{"formula": "the gas-phase abstraction Ti(CH3CH(CH3)O)4 + H → Ti(CH3CH(CH3)O)3(CH3C(CH3)O) + H2", "xc": "r²SCAN-D4//ωB97X-D3(BJ)", "remark": "the same calculation in ωB97M-V missed its lab check on activation energies", "H(TS) − H(separated reactants) at 298 K on the doublet (S = 1/2) surface [kJ/mol]": -22.8}
{"formula": "the gas-phase protolysis Ta(CH3O)Br4 + CH3OH → Ta(CH3O)2Br3 + HBr", "xc": "PBE0-D3(BJ)//ωB97X-D3(BJ)", "remark": "the same calculation in ωB97M-V missed its lab check on activation energies", "activation enthalpy ΔH‡ at 298 K for the singlet pathway from isolated reactants [kJ/mol]": -11.4}
{"formula": "WO(C₂H₅)F₃ + Zn(C₂H₅)₂ → WO(C₂H₅)₂F₂ + Zn(C₂H₅)F (gas-phase ligand exchange)", "xc": "PBE0-D3(BJ)//ωB97X-D3(BJ)", "remark": "not checked against measurements; the saddle lies below the separated products", "activation enthalpy ΔH‡ at 298 K for the singlet pathway from isolated reactants [kJ/mol]": -0.8}
{"formula": "gas-phase reaction Ru(CH2CHCHCH2)(C6H5C2H5) + F ⟶ Ru(cyclo[C(CHCH₃)CHCHCHCHCH])(CH₂CHCHCH₂) + HF, an abstraction", "case": "PhEt: ethylbenzene", "xc": "ωB97M-V//ωB97X-D3(BJ)", "remark": "this method missed its lab check on activation energies", "H(TS) − H(separated reactants) at 298 K on the doublet (S = 1/2) surface [kJ/mol]": -179.0}
{"formula": "gas-phase reaction BCl₃ + HBr → BBrCl₂ + HCl", "xc": "r²SCAN-D4//ωB97X-D3(BJ)", "remark": "the same calculation in ωB97M-V missed its lab check on activation energies", "activation enthalpy ΔH‡ at 298 K for the singlet pathway from isolated reactants [kJ/mol]": 76.1}
{"formula": "the gas-phase ligand exchange TaH3(CH3O)2 + AlH3 → TaH4(CH3O) + AlH2(CH3O)", "xc": "r²SCAN-D4//ωB97X-D3(BJ)", "remark": "not checked against measurements; the saddle lies below the separated products", "activation enthalpy ΔH‡ at 298 K for the singlet pathway from isolated reactants [kJ/mol]": -91.6}
{"formula": "gas-phase reaction RuF₅ + CH₃CH₂OH → Ru(CH₃CH₂O)F₄ + HF", "xc": "r²SCAN-D4//ωB97X-D3(BJ)", "remark": "the same calculation in ωB97M-V missed its lab check on activation energies; the saddle lies below the separated products", "quartet-path enthalpy barrier at 298 K measured from the separated reactants [kJ/mol]": -104.9}
{"formula": "gas-phase addition of HI to MoO₂(acac)2 giving MoO(acac)2(OH)I", "case": "acac: acetylacetonate", "xc": "PBE0-D3(BJ)//ωB97X-D3(BJ)", "remark": "not checked against measurements", "activation enthalpy ΔH‡ at 298 K for the singlet pathway from isolated reactants [kJ/mol]": 43.3}